Computed values

DD-r2SCAN gives a magnesium–cadmium defect pair (Mg_Ga–Cd_Ga) in GaN (in its lowest form at each charge) (remark: the pair may not be bound; not checked against measurements) a lowest principal value of the defect elastic dipole, q = -2, Fermi energy at the valence-band maximum (expansion positive) of 14.6 eV, a middle of the three eigenvalues of the elastic dipole P, charge state q = -2, Fermi level pinned at the VBM, P > 0 for expansion of 14.9 eV and a largest elastic dipole eigenvalue at charge -2, Fermi energy at the valence-band maximum (positive if the lattice expands) of 18.1 eV.

BEEF-vdW on rev-vdW-DF2 geometries predicts that an ordered monolayer of the carboxylic acid C13H26O2 (R-COOH → RCOO* + H*, R = dodecyl, H* on a surface anion) on clean MgO(100) (3.79 molecules per nm², 1 per cell) (remark: this kind of calculation missed its lab check; such changes were mostly too negative) has a Φ_coated − Φ_uncoated (step in E_vac at zero band bending) of 0.95 eV.